{"compound": "clean GaN(10-10) surface", "system": "Al atom (bonded to 3 Cl, and to 2 N and Ga of the surface) of intact adsorbed AlCl3, θ = 1.01 nm⁻²", "method": "r²SCAN+rVV10", "remark": "at best metastable, as a reacted form is lower", "minimum Al–Cl bond length [Å]": 2.15, "maximum Al–Cl bond length [Å]": 2.40, "adsorbate–substrate bond distance d(Al–N) [Å]": 2.02, "adsorbate–substrate bond distance d(Al–Ga) [Å]": 2.53, "height z (z = 0 at the top heavy atom of the adsorbate-free surface) [Å]": 1.3}